First-principles data

| Crystal | Symmetry | Case | Method | Remark | Result |
|---|---|---|---|---|---|
| α-Al2O3 | R-3c | interstitial Cu, net spin 1 μB at charge 0 and 0 μB at charge -1, in a metastable form at charge -1 | HISS | one charge is never the lowest (negative U); one vibration describes it poorly; such values missed their lab check | Huang Rhys factor (charge 0, from the geometry of charge -1) 68; effective phonon energy (charge 0, along the 0/-1 configuration coordinate) 21 meV; Huang Rhys factor (charge -1, from the geometry of charge 0) 59; effective phonon energy (charge -1, along the 0/-1 configuration coordinate) 22 meV; emission width at 0 K (hole capture at charge -1) 0.57 eV |
| diamond cubic Si | - | defect pair of an O interstitial and substitutional Zn, total magnetic moment 1 μB for q = -1 and 0 μB for q = -2 | HISS | the pair isn't bound at some charges; one vibration describes it poorly; such values missed their lab check | Huang Rhys factor (charge -1, from the geometry of charge -2) 17; effective phonon energy (charge -1, along the -1/-2 configuration coordinate) 22 meV; Huang Rhys factor (charge -2, from the geometry of charge -1) 14; effective phonon energy (charge -2, along the -1/-2 configuration coordinate) 25 meV; emission width at 0 K (hole capture at charge -2) 0.15 eV |
| quartz (SiO2) | P3_221, no. 154 | defect pair of a vacancy on the O sublattice and a substitutional C impurity at the O site, total magnetic moment 1 μB for q = +3 and 0 μB for q = +2, metastable configuration at q = +2 | HSE06 | one charge is never the lowest (negative U); the pair isn't bound at some charges; an unsure charge correction; one vibration describes it poorly; such values missed their lab check | Huang Rhys factor (charge +3, from the geometry of charge +2) 58; effective phonon energy (charge +3, along the +3/+2 configuration coordinate) 39 meV; Huang Rhys factor (charge +2, from the geometry of charge +3) 63; effective phonon energy (charge +2, along the +3/+2 configuration coordinate) 28 meV; emission width at 0 K (electron capture at charge +3) 0.53 eV |